alpha-quartz SiO₂ (No. 154), Cu incorporated on the Si sublattice (Cu_{Si}), charge +1, spin 2, about C2 symmetry, nucleus: O with 2 Si at 1.59 to 1.63 Å, 4.22 Å from the atom with the most spin, mean of 2 alike; HSE06 (remark: a lower, rearranged state exists); principal ¹⁷O hyperfine value (smallest in size) -0.24 MHz; principal ¹⁷O hyperfine value (middle in size) -0.30 MHz; principal ¹⁷O hyperfine value (largest in size) -5.85 MHz; core-polarization part of the isotropic ¹⁷O hyperfine coupling 1.44 MHz
Sc–O bond cleavage in Sc(OH)F(H₂O)-OSc(OH)₂(H₂O) (a cluster model of Sc₂O₃) by HF together with H₃O⁺ in aqueous solution, 3 further explicit waters, etchant at 1 mol/L, its parts already together, a path on which the metal first binds the new group; B3LYP-D4/C-PCM (remark: this method missed its lab check; the metal has fewer neighbors than in many solids, so may react far more easily than its film; the metal may hold too few waters; ωB97M-V's barriers on metals are below measured ones; forms with a further bridge, which can be much lower, were left out); Gibbs energy rise at 25 °C (between the two points that set ωB97M-V's barrier) 43.5 kJ/mol
amorphous mixed oxide of indium, gallium and zinc in the atomic proportions 3:1:2, O atom (bonded to 1 In, 1 Ga and 1 Zn at 1.83 to 2.04 Å), defect-free, quenched sample 5; LAK on r2SCAN geometries (remark: such values missed their lab check; a learned potential made the glass); quadrupole coupling C_Q of ¹⁷O 3.67 MHz
bare Cu(111) substrate, ordered monolayer of the phosphonic acid C6H7O3P (R-PO(OH)2 → RPO3H* + ½ H2, R = phenyl), 3.64 molecules per nm², 1 per cell; r2SCAN+rVV10 on rev-vdW-DF2 geometries (remark: not checked against measurements); reaction energy per molecule (from the uncoated surface and the gas, negative if favourable) -1.95 eV; work function of the uncoated surface 4.95 eV